Computed values

| formula | space group | system | functional | remark | result |
|---|---|---|---|---|---|
| YSb₂O₄Cl | No. 123 | - | DFT-PBEsol | - | ρ 5.908 g/cc; mean nearest-neighbor separation 2.313 Å; a 3.756 Å; lattice constant c 8.602 Å; average distance from the Y site to its 8 nearest neighbors 2.337 Å |
| Mn₆ZnSn | No. 6 | at 4 GPa | DFT-PBEsol | - | a 5.209 Å; lattice parameter b 4.151 Å; lattice constant c 5.252 Å; ρ 8.651 g/cc; mean nearest-neighbor separation 2.453 Å; shortest bond length from Zn to its first coordination sphere 2.551 Å |
| Pd₅TlSb | No. 123 | - | PET-OMAD-S (machine-learned potential) | - | VRH shear modulus G 46.08 GPa; polycrystalline Young's modulus (Hill) 125.2 GPa; C11 186.3 GPa; C12 118.0 GPa; C13 131.8 GPa; C33 189.9 GPa |
| MgMn₂Hg₂Te₅ | No. 8 | - | DFT (r2SCAN) | - | hole effective mass (harmonic mean over directions) 0.182 m_0; largest on-site spin moment 4.415 Bohr magnetons |
| NbAs₆O₁₂ | No. 148 | - | DFT-PBEsol | - | average volume per atom 14.2 Å³/atom |
| MoVSeTe₃ | No. 156 | - | r2SCAN+rVV10 | - | D(E) averaged from about 0.4 eV below to about 0.4 eV above E_F 0.321 states/eV per atom; spin polarization near the Fermi level 33.27 %; largest on-site spin moment 1.294 Bohr magnetons |
| Ta₇Co₆ μ phase | - | at 6 GPa | TM | - | D(E) averaged from about 0.4 eV below to about 0.4 eV above E_F 0.991 states/eV per atom |
| bismuth selenide chloride | No. 11 | - | SevenNet-0+D3(BJ) (machine-learned potential) | doubtful: it relaxed to a cell whose proportions differ from the given one's by over 8% | average volume per atom 29.0 Å³/atom |
| C₃₂H₃₄N₂O₂S₂ | No. 2 | - | HSE06+D3(BJ) | doubtful: the cell isn't fully relaxed | electron band mass 3.05 m_0 |
| Au₂Se | No. 164 | - | MACE-MPA-0 (machine-learned potential) | - | VRH shear modulus G 19.93 GPa; polycrystalline Young's modulus (Hill) 55.80 GPa; C11 116.8 GPa; C12 71.31 GPa; C13 87.58 GPa; C33 109.7 GPa |
| SrCaFeN₂ | No. 12 | - | PET-OMat-S (machine-learned potential) | not the ground state; without LO-TO splitting | maximum zone-center phonon frequency (no LO-TO splitting) 642 cm^-1 |
| MgRhCuZn | No. 47 | - | SevenNet-l3i5 (machine-learned potential) | - | VRH shear modulus G 40.06 GPa; polycrystalline Young's modulus (Hill) 108.1 GPa; ν_H 0.349; polycrystalline longitudinal sound velocity 4.825 km s⁻¹; speed of sound (shear waves, polycrystal) 2.326 km s⁻¹; elastic Debye temperature θ_D 320.3 K |